{"formula": "In4AlPAs4", "sg": "Cm", "case": "neutral Al_i, 30-atom cell", "xc": "PBE", "remark": "doubtful: the moment doesn't fit the electron count, so bands are partly filled on this k-mesh", "calculated E_LUMO − E_HOMO [eV]": 0.000}
{"formula": "2H-SiC", "case": "N_C, 1 in 18", "xc": "LDA", "cell parameter a [angstrom]": 3.057, "lattice parameter c [angstrom]": 4.993, "mean distance between the dopant and its 4 nearest neighbours [angstrom]": 1.894, "lattice volume change on a per-atom basis [%]": -0.412}
{"formula": "L11 NiCu", "case": "(11-20) slab, 6.3 Å film", "xc": "PBE", "workfunction [eV]": 4.53}
{"formula": "Pt4SSe7", "sg": "Pm", "case": "isolated sheet, 1 layer", "xc": "rev-vdW-DF2", "remark": "doubtful", "ionization energy [eV]": 6.01}
{"formula": "CdZn3SeS2Te", "sg": "Pmm2", "xc": "Stillinger-Weber (force field)", "cell volume per atom [Å³ per atom]": 24.0}
{"formula": "HfTi2TaSi8", "sg": "Pm", "case": "neutral V_Si (site 3 of 8), 24-atom cell", "xc": "PBE", "mean outward displacement of first-shell atoms from the defect site [angstrom]": -0.023, "largest atomic shift in the host crystal [angstrom]": 0.144}
{"formula": "W4SeTe7", "sg": "Pm", "xc": "PBE+D3(BJ)", "N(E) within ~0.4 eV of E_F [states/eV per atom]": 0.287}
{"formula": "HfO2", "case": "film with its surfaces parallel to the (100) planes, about 9 Å thick, with Ti for the outermost Hf", "xc": "PBE", "EA [eV]": 4.26}
{"formula": "α-Co", "sg": "P6_3/mmc", "case": "(0001) slab, 7.9 Å film", "xc": "PBEsol", "net magnetic moment μ [μB/atom]": 1.65}
{"formula": "Nb6AsP5", "sg": "Imm2", "case": "(0 1 0) slab, 15.0 Å film", "xc": "PBEsol", "N(E) within ~0.2 eV of E_F [states/eV per atom]": 0.451}
{"formula": "InAl2Sb3", "sg": "I-4m2", "case": "(1 0 0) slab, 8.9 Å film", "xc": "PET-OMat-S (machine-learned potential)", "surface energy per unit area [J m-2]": 0.47}
{"formula": "Cd3ZnSeTe3", "sg": "R3m", "case": "Sb_Te (next to 1 Cd and 3 Zn), 1 in 12", "xc": "HSE06", "remark": "doubtful", "M_tot per cell [μ_B]": 0.000, "largest single-site spin moment (m_max) [μ_B]": 0.000}
{"formula": "rock-salt NiH", "case": "(0 0 1) slab, 11.0 Å film", "xc": "PBEsol", "slab thickness between the outermost nuclei [angstrom]": 9.526, "minimum interatomic distance [angstrom]": 1.751}
{"formula": "Pd2Si", "sg": "P-62m", "xc": "PW91", "N(E) within ~0.4 eV of E_F [states/eV per atom]": 0.206}
{"formula": "Ta2Pt2S6TeSe", "case": "isolated sheet", "xc": "PBEsol", "average nearest-neighbor distance ⟨d_NN⟩ [angstrom]": 2.427, "thickness excluding van der Waals radii [angstrom]": 3.363, "cell parameter a [angstrom]": 6.840, "b [angstrom]": 11.84, "mean interatomic distance between selenium and its 3 nearest neighbouring atoms [angstrom]": 2.592, "mean interatomic distance between tellurium and its 3 nearest neighbouring atoms [angstrom]": 2.758}
{"formula": "GaAl2N3", "sg": "Cmc2_1", "xc": "PBEsol", "cell volume per atom [Å³ per atom]": 10.8}
{"formula": "CsCl-type TiZn", "case": "neutral V_Zn, 32-atom cell", "xc": "revTPSS", "calculated E_LUMO − E_HOMO [eV]": 0.000}
{"formula": "GeSi3O8", "sg": "Cmmm", "xc": "HSE06@PBE", "calculated widest gap in the density of states around E_F [eV]": 5.556, "calculated E_LUMO − E_HOMO [eV]": 5.556}
{"formula": "GaInAsBi", "sg": "P3m1", "case": "(11-20) slab, 4.3 Å film", "xc": "LDA", "average nearest-neighbor distance ⟨d_NN⟩ [angstrom]": 2.502, "slab thickness between the outermost nuclei [angstrom]": 2.952, "minimum interatomic distance [angstrom]": 2.389}
{"formula": "Cd8SSeTe6", "sg": "Pmm2", "xc": "AM05", "remark": "doubtful: it includes the strain energy of another functional's geometry", "E_form [eV atom⁻¹]": -0.44}
{"formula": "Sc2Al3InN6", "sg": "C2/m", "xc": "SCAN", "calculated E_g [eV]": 2.63}
{"formula": "MgZnPI", "sg": "P3m1", "xc": "PBEsol", "cell volume per atom [Å³ per atom]": 27.8}
{"formula": "Al2GaAs3", "sg": "P3m1", "xc": "PBE0@PBE", "calculated E_g [eV]": 2.52}
{"formula": "wurtzite AlN", "sg": "P6_3mc", "case": "(10-10) slab, 10.8 Å film", "xc": "PBEsol", "ionization energy [eV]": 5.72, "experiment": "AlN (P63mc): ionisation energy = 9.5 eV (air-exposed epitaxial film, unchanged after sputter and anneal, synchrotron ARUPS)"}